Simulation summary

At the SevenNet-0 (machine-learned potential) level, a neutral Ge interstitial in SnGe10Si (Pm) (24-atom cell, from the pure elements) shows a ΔEf of 1.48 eV.
According to PBE+D3(BJ), a neutral Al antisite on the Se site (Al_Se) in Al2SeS (P-6m2, #187) (32-atom cell, from the pure elements) has a ΔEf of 4.12 eV.
At the AM05 level, the (10-10) surface of Ba3NBi (P63/mmc) (13.5 Å film) shows a conduction band minimum below the vacuum level of 1.70 eV.
According to revTPSS, PbTe (P63/mmc) (remark: doubtful: it includes the strain energy of another functional's geometry) has a formation energy per atom of -0.36 eV/atom. Experimentally, PbTe (Fm-3m) has a formation enthalpy of -16.4 kcal/mol (298 K).
According to hybrid DFT (HSE06), the (110) surface of AlSb (11.0 Å film) has an ionisation energy of 5.28 eV. Measurements on the (110) surface of AlSb (F-43m) find an ionisation energy of 5.15 eV (single crystal, (110) face, photoelectric threshold).
According to HSE06@PBE, the (11-20) surface of h-BN-type MgO (10.5 Å film) has a calculated energy gap of 4.63 eV. Experimentally, bulk MgO (phase not stated) has a band gap of 7.8 eV (bulk value, approximate).
At the vdW-DF level, P substituting for Te in MoSeTe (P63mc) (1 in 8) (remark: doubtful: it includes the strain energy of another functional's geometry) shows a ΔE_sub of 0.27 eV.
At the PET-MAD-S 1.6 (machine-learned potential) level, CuAu-ordered InGaSb2 (P-4m2) shows an elastic Debye temperature θD of 215.4 K.